MoCl5 adsorbed on a full inhibitor layer of 1,2,4-triazole (bound by triazole → C2H3N3*; 2.7 per nm²) on bare W(110) (1.48 nm² cell) was studied in rev-vdW-DF2//r2SCAN+rVV10 (remark: not checked against measurements; the inhibitors move aside, over an unknown barrier), where its molecular adsorption energy (negative if bound) equals -2.25 eV. Within ωB97M-V//ωB97X-D3(BJ), the gas-phase ion-pair dissociation e⁻ + BFBr$_2$ → BBr$_2$⁺ + F⁻ + e⁻ (remark: not checked against measurements) is found to have a thermochemical threshold energy at 0 K of 10.78 eV. Within r2SCAN-D4//ωB97X-D3(BJ), the gas-phase reaction e + RuBr$_2$(CO)$_2$ → RuBr(CO)$_2$ + Br⁺ + 2e (remark: not checked against measurements) is found to have a thermochemical threshold energy at 0 K of 14.42 eV. the gas-phase reaction HfCl3(NHEt) → HfHCl3 + HN=CHMe was studied in transition-state theory on ωB97M(2)//PBE0-D3(BJ) (remark: not checked against measurements; the saddle lies below the separated products), where its log10 of the high-pressure rate constant in s⁻¹ (200 °C) equals -6.5, its log10 of the high-pressure rate constant in s⁻¹ (300 °C) equals -2.7 and its log10 of the high-pressure rate constant in s⁻¹ (400 °C) equals -0.4. Ga replacing In in bixbyite indium(III) oxide (charge +1, spin 1/2, on the In site with 6 O at a mean 2.18 Å, about C1 symmetry, nucleus: In with 6 O at 2.12 to 2.32 Å, 4.85 Å from the atom with the most spin) was studied in r2SCAN on HSE06 geometries (remark: the isotropic part lacks core polarization), where its isotropic ¹¹⁵In hyperfine coupling a equals -90.0 MHz and its axial ¹¹⁵In hyperfine coupling b (A∥ = a + 2b) equals 1.88 MHz. gas-phase IrClBr$_2$ fragmenting into IrClBr and atomic bromine was studied in B2GP-PLYP-D3(BJ)//ωB97X-D3(BJ) (remark: not checked against measurements), where its bond dissociation energy at 0 K equals 2.14 eV. Within detailed balance with unit sticking on optB88-vdW//rev-vdW-DF2, Rh(C$_2$H$_4$)$_2$(acac)* on Rh(211) (acac: acetylacetonate) (remark: the same calculation in rev-vdW-DF2 missed its lab check on binding energies) is found to have a log10 of the desorption rate constant in s⁻¹ (200 °C) of -10.0, a log10 of the desorption rate constant in s⁻¹ (300 °C) of -4.9 and a log10 of the desorption rate constant in s⁻¹ (400 °C) of -1.3. Within HSE06 hybrid DFT, the B–H complex (B$_{\mathrm{Si}}$–H$_{\mathrm{i}}$) in hafnon (hafnium silicate) (lowest formation energy configuration for each q) (remark: the pair may not be bound; not checked against measurements) is found to have a lowest principal value of the elastic dipole (positive if it expands the crystal) (charge -2, Fermi level at the valence band top) of 0.6 eV, a middle principal value of the elastic dipole (positive if it expands the crystal) (charge -2, Fermi level at the valence band top) of 3.5 eV and a highest principal value of the elastic dipole (positive if it expands the crystal) (charge -2, Fermi level at the valence band top) of 12.7 eV. Mo(NH)F$_4$* → Mo(NH)F$_3$* + F* on the Mo/N-terminated β-Mo$_2$N(001) surface was studied in harmonic transition-state theory on rev-vdW-DF2 (remark: this method missed its lab check on barriers), where its log10 of the forward rate constant in s⁻¹ (200 °C) equals 6.8, its log10 of the forward rate constant in s⁻¹ (300 °C) equals 7.9, its log10 of the forward rate constant in s⁻¹ (400 °C) equals 8.7 and its log10 of the backward rate constant in s⁻¹ (300 °C, per site at unit coverages) equals 4.0. A Zn atom (bonded to 4 O; 2.95 Å from the defect) at interstitial H (charge -1; as H on metal; nearest metals In at 1.9 Å, In at 1.9 Å, Ga at 2.7 Å, Zn at 3.0 Å and Zn at 3.0 Å) in amorphous In-Ga-Zn oxide (In:Ga:Zn = 3:1:1) was studied in r2SCAN meta-GGA (remark: not checked against measurements; a learned potential made the glass; usually not the lowest form at this charge; includes a lasting rearrangement of the glass; without the cell's charged background, about 0.2 eV higher per unit of positive charge; with the core hole its sign may differ), where its initial-state Zn 1s binding-energy shift (relative to its element's mean in the defect-free film) equals -0.08 eV and its initial-state Zn 1s binding-energy shift (relative to the same atom without the defect) equals -0.45 eV. Within PBE0-D3(BJ)//ωB97X-D3(BJ), the gas-phase dissociative ionization e⁻ + ReO → Re + O⁺ + 2 e⁻ (remark: not checked against measurements; a ground state's spin is unsure; lacks the spin-orbit correction) is found to have a thermochemical threshold energy at 0 K of 18.79 eV. Within r2SCAN meta-GGA, an O atom (bonded to 1 In and 2 Ga; 3.02 Å from the defect) at interstitial H (charge -1; as H on metal; nearest metals Zn at 1.7 Å, In at 1.9 Å, Ga at 2.9 Å, In at 3.1 Å and Ga at 3.5 Å) in melt-quenched amorphous InGaZnO$_4$ (quench rate 270 K/ps) (remark: such values missed their lab check; a learned potential made the glass; usually not the lowest form at this charge; includes a lasting rearrangement of the glass) is found to have a quadrupole coupling C_Q of ¹⁷O of 6.37 MHz and a field-gradient asymmetry η of 0.46.